Simulation summary

Formula, System, Functional, Remark, Result
"thermal ALD of ZrSi2 on Si-terminated ZrSi2(021) (axes c < a < b) from Zr(CH3O)(MeCp)2(CH3), then SiHCl3, then H2", "doses: 10 Pa for 2 s then 100 Pa for 10 s then 100 Pa for 10 s, with 5 s purges", a mean-field microkinetic model on r²SCAN+rVV10//rev-vdW-DF2 (worse than guessing on published processes), "this model missed its lab check; the model has no sink for the precursor's carbon, so any that stays limits growth; some by-products' volatility is assumed; saturation is unsure, as dense layers rebuild the surface; no growth of ZrSi2, with solid SiC favoured; that may be false, as this functional puts deposition too far uphill", net growth per cycle (GPC) of Si at 200 °C 0.00 atoms/nm²; net growth per cycle (GPC) of Zr at 200 °C 0.00 atoms/nm²; net growth per cycle (GPC) of Si at 300 °C -0.028 atoms/nm²; net growth per cycle (GPC) of Zr at 300 °C 0.00 atoms/nm²
thermal atomic layer deposition of WSi2 from WO2Cl2 followed by SiH3N(CH3)2 on the Si-terminated (112) surface of tetragonal WSi2, "doses: 10 Pa for 2 s then 100 Pa for 10 s, with 5 s purges", a mean-field microkinetic model on RPBE//rev-vdW-DF2 (worse than guessing on published processes), "this model missed its lab check; some by-products' volatility is assumed; saturation is unsure, as dense layers rebuild the surface; no growth of WSi2, with solid SiO2 favoured; that may be false, as this functional puts deposition too far uphill", net growth per cycle (GPC) of Si at 100 °C 0.00 atoms/nm²; net growth per cycle (GPC) of W at 100 °C 0.0084 atoms/nm²; net growth per cycle (GPC) of Si at 200 °C 0.0099 atoms/nm²; net growth per cycle (GPC) of W at 200 °C 0.00 atoms/nm²
"thermal ALD of TiSi on Si-terminated TiSi(210) (axes b < c < a) from TiCpCl3, then SiH3N(CH3)2", "doses: 10 Pa for 2 s then 100 Pa for 10 s, with 5 s purges", a mean-field microkinetic model on RPBE//rev-vdW-DF2 (worse than guessing on published processes), "this model missed its lab check; the model has no sink for the precursor's carbon, so any that stays limits growth; some by-products' volatility is assumed; no growth of TiSi, with solid SiC favoured; that may be false, as this functional puts deposition too far uphill", net growth per cycle (GPC) of Si at 100 °C 0.00 atoms/nm²; net growth per cycle (GPC) of Ti at 100 °C 0.00 atoms/nm²; net growth per cycle (GPC) of Si at 200 °C 0.00 atoms/nm²; net growth per cycle (GPC) of Ti at 200 °C 0.00 atoms/nm²
"thermal ALD of TiSi2 on Si/Ti-terminated C54-TiSi2(131) (axes a < b < c) from Ti(CH3CH(CH3)O)4, then SiH3CH3", "doses: 10 Pa for 2 s then 100 Pa for 10 s, with 5 s purges", a mean-field microkinetic model on RPBE//rev-vdW-DF2 (worse than guessing on published processes), "this model missed its lab check; growth from the precursor alone may be false; the model has no sink for the precursor's carbon, so any that stays limits growth; saturation is unsure, as dense layers rebuild the surface; no growth of TiSi2, with solid C favoured; that may be false, as this functional puts deposition too far uphill", net growth per cycle (GPC) of Si at 100 °C 0.00 atoms/nm²; net growth per cycle (GPC) of Ti at 100 °C 0.00 atoms/nm²
"thermal ALD of Ti5Si3 on Si/Ti-terminated Ti5Si3(0001) from Ti(N(CH3)2)2Cl2, then Si3H8", "doses: 10 Pa for 2 s then 100 Pa for 10 s, with 5 s purges", a mean-field microkinetic model on rev-vdW-DF2 (worse than guessing on published processes), "this model missed its lab check; growth from the precursor alone may be false; the model has no sink for the precursor's carbon, so any that stays limits growth; no growth of Ti5Si3; that may be false, as this functional puts deposition too far uphill; not yet steady", net growth per cycle (GPC) of Si at 200 °C 0.073 atoms/nm²; net growth per cycle (GPC) of Ti at 200 °C 0.037 atoms/nm²
"thermal ALD of IrSi on Si-terminated IrSi(011) (axes b < a < c) from Ir(EtCp)(cod), then SiHCl3, then H2", "doses: 10 Pa for 2 s then 100 Pa for 10 s then 100 Pa for 10 s, with 5 s purges, cod: 1,5-cyclooctadiene", a mean-field microkinetic model on optB88-vdW//rev-vdW-DF2 (worse than guessing on published processes), "this model missed its lab check; growth from the precursor alone may be false; the model has no sink for the precursor's carbon, so any that stays limits growth; some by-products' volatility is assumed; no growth of IrSi, with solid C favoured; that may be false, as this functional puts deposition too far uphill", net growth per cycle (GPC) of Si at 200 °C 0.012 atoms/nm²